Calculated properties

| crystal | system | functional | remark | Br 3d5/2 core ionization energy (relative to the vacuum level of the surface with no adsorbate, calibrated using one experimental peak) [eV] |
|---|---|---|---|---|
| amorphous SiO₂ surface with Si-CH₃ species at an areal density of 4.1 nm⁻² | Br atom (bonded to Hf; one of 4 alike) of intact adsorbed HfBr4, 0.69 nm⁻² coverage | r2SCAN ΔSCF on r2SCAN+rVV10 geometries | its lab check passed, but had no case like this; one small patch, and a learned potential made the glass | 73.43 |